First-principles data

Calculations on the etch step (*O)SiF3 + CHF3(g) → *OCHF2 + SiF4(g) (CHF3 breaking the last Si-O back bond; once the site has reacted with 2 HF) on α-cristobalite SiO2(101) surface with a coverage of 4.9 F/nm² (1.63 nm² surface cell) with HSE06-D3(BJ)//r²SCAN+rVV10 with a CCSD(T) cluster correction (remark: not checked against measurements) yield an adsorption energy E_ads before reaction (negative = exothermic) of -0.16 eV, a ΔE (separated reactants → separated products) of 0.00 eV, an energy change on forming the adsorbed products from the separated reactants of -0.22 eV and a desorption energy E_des of the volatile product of 0.23 eV.
Calculations on the etch step SF4(g) → F (on 1 Si) + SF3 (on 1 Si) (SF4 breaking its S-F bond) on bare Si(100), with buckled dimers (p(2×2)) (1.18 nm² cell) with rev-vdW-DF2//r²SCAN+rVV10 (remark: not checked against measurements) yield an adsorption energy E_ads before reaction (negative = exothermic) of -0.68 eV and a product energy relative to the separated reactants of -3.86 eV.